DFT results

| Crystal | System | Theory | Remark | Result |
|---|---|---|---|---|
| an O vacancy near the interface of nitrided SiO2 on the polar faces of 4H-SiC | 1.5 Å into the amorphous SiO2 from interface 2, the C face, (000-1), of 4H-SiC against nitrided SiO2, at a site bonded to 2 Si | DFT (r2SCAN) | one site in one model; a metastable level in HSE06; the same calculation in HSE06 missed its lab check | (+2/+1) charge transition level above the VBM of 4H-SiC 0.25 eV; (+1/0) charge transition level above the VBM of 4H-SiC 0.18 eV |
| H at an interstitial site near the interface between (0001)-oriented 4H-SiC and its Al2O3 overlayer | 4.8 Å into the 4H-SiC from interface 2, the C face, (000-1), of 4H-SiC against Al2O3, bonded to 1 C + 1 Si at charge +1, bonded to 3 Si at charge -1 | hybrid DFT (HSE06) | one site in one model; this method missed its lab check | (+1/-1) charge transition level above the VBM of 4H-SiC 1.78 eV; (+1/-1) level below EC of 4H-SiC 1.36 eV; Fermi level above the amorphous Al2O3 VBM at which charge states +1 and -1 have equal formation energy 4.32 eV; Ec − E(+1/-1), amorphous Al2O3 1.11 eV |